Computed values

Al3Sc in Pm-3m, P migration by the interstitial mechanism, under 1 bar each of PH3 and H2, as if the solution stayed dilute and no compound formed; RPBE + harmonic transition-state theory on rescaled r²SCAN geometries and vibrations (remark: not checked against measurements); log10 permeability in atoms/(m·s) at 400 °C -2.3
TaB$_2$ (tantalum diboride) in P6/mmm, $\mathrm{F_{i}}$ diffusion, along the fastest axis, which lies in the (001) plane, F$_2$ pressure of 1 bar, dilute-solution approximation, ignoring compound phases; PBEsol + harmonic transition-state theory on rescaled r²SCAN geometries and vibrations (remark: not checked against measurements; the real crystal is probably full of vacancies, unlike this ideal one); log10 permeability in atoms/(m·s) at 100 °C -36.0; log10 permeability in atoms/(m·s) at 400 °C -12.1; log10 permeability in atoms/(m·s) at 800 °C -1.0
PtAl$_2$ (platinum dialuminide) in Fm$\bar{3}$m, $\mathrm{P_{i}}$ diffusion, P on the Pt sublattice in equilibrium, displaced Pt ejected, ambient 1 bar PH$_3$ plus 1 bar H$_2$, dilute-limit, compound formation neglected; RPBE + harmonic transition-state theory on rescaled r²SCAN geometries and vibrations (remark: not checked against measurements; the lowest interstitial has a host atom off its site, which may take a high barrier to reach; in the undisturbed crystal it would dissolve less, bind to vacancies much more strongly and perhaps move faster; reaching this path from the most stable site may cost more); log10 permeability in atoms/(m·s) at 100 °C -5.3
RuTi in Pm-3m, F migration by the interstitial mechanism, under 1 bar of F2, as if the solution stayed dilute and no compound formed; PBEsol + harmonic transition-state theory on rescaled r²SCAN geometries and vibrations (remark: not checked against measurements); log10 permeability in atoms/(m·s) at 100 °C -3.1; log10 permeability in atoms/(m·s) at 400 °C 6.2; log10 permeability in atoms/(m·s) at 800 °C 10.6
AuAl$_2$ (purple plague) in Fm$\bar{3}$m, $\mathrm{Ar_{i}}$ diffusion, kick-out of Al by Ar en route, 1 bar Ar, infinite dilution, compound formation suppressed; RPBE + harmonic transition-state theory on rescaled r²SCAN geometries and vibrations (remark: not checked against measurements; one saddle of the network is mostly a move of host atoms, with an assumed prefactor); log10 permeability in atoms/(m·s) at 100 °C -72.6; log10 permeability in atoms/(m·s) at 400 °C -32.8; log10 permeability in atoms/(m·s) at 800 °C -14.3
CoSi (cobalt monosilicide) in P2$_1$3, $\mathrm{P_{i}}$ diffusion, P_Si at rest (Si ejected), p(P2) = 1 bar, infinite dilution, compound formation suppressed; r²SCAN+rVV10 + harmonic transition-state theory on rescaled r²SCAN geometries and vibrations (remark: not checked against measurements; one hop wasn't confirmed by a DFT saddle, so a barrier may be higher; reaching this path from the most stable site may cost more); log10 permeability in atoms/(m·s) at 100 °C -59.9; log10 permeability in atoms/(m·s) at 400 °C -25.5; log10 permeability in atoms/(m·s) at 800 °C -9.5
WC in P-6m2, F migration by the interstitial mechanism, on the way F takes a site of C and pushes that atom out, in the fastest direction, along [001], under 1 bar each of HF and H2, as if the solution stayed dilute and no compound formed; r²SCAN + harmonic transition-state theory (remark: not checked against measurements; a lower path may have been missed); log10 permeability in atoms/(m·s) at 100 °C -99.9; log10 permeability in atoms/(m·s) at 400 °C -47.4; log10 permeability in atoms/(m·s) at 800 °C -23.0
ZrN (zirconium nitride) in Fm$\bar{3}$m, $\mathrm{S_{i}}$ diffusion, S on the N sublattice in equilibrium, displaced N ejected, ambient 1 bar H$_2$S plus 1 bar H$_2$, dilute-limit, compound formation neglected; PBEsol + harmonic transition-state theory on rescaled r²SCAN geometries and vibrations (remark: not checked against measurements; the lowest interstitial has a host atom off its site, which may take a high barrier to reach; in the undisturbed crystal it would dissolve less, bind to vacancies much more strongly and perhaps move faster; the small cell strains the interstitial, raising its energy; the small cell strains the saddle, raising its energy; a lower path may have been missed); log10 permeability in atoms/(m·s) at 100 °C -100.0; log10 permeability in atoms/(m·s) at 400 °C -46.7; log10 permeability in atoms/(m·s) at 800 °C -21.8